* gaseous AlH3(C2H4), name: (ethylene)trihydridoaluminium: binary-encounter-Bethe (BEB) theory on G0W0 levels//ωB97X-D3(BJ) (remark: not checked against measurements) ⟨σ_ion v⟩ for Maxwellian electrons at kT_e = 2 eV 2.7e-16 m³/s, ⟨σ_ion v⟩ for Maxwellian electrons at kT_e = 3 eV 2.4e-15 m³/s, ⟨σ_ion v⟩ for Maxwellian electrons at kT_e = 5 eV 1.5e-14 m³/s, ⟨σ_ion v⟩ for Maxwellian electrons at kT_e = 10 eV 7.7e-14 m³/s
* gaseous SnF2Br2, name: dibromodifluorotin: binary-encounter-Bethe (BEB) theory on G0W0 levels//ωB97X-D3(BJ) (remark: not checked against measurements) ⟨σ_ion v⟩ for Maxwellian electrons at kT_e = 2 eV 1.8e-16 m³/s, ⟨σ_ion v⟩ for Maxwellian electrons at kT_e = 3 eV 1.9e-15 m³/s, ⟨σ_ion v⟩ for Maxwellian electrons at kT_e = 5 eV 1.5e-14 m³/s, ⟨σ_ion v⟩ for Maxwellian electrons at kT_e = 10 eV 8.4e-14 m³/s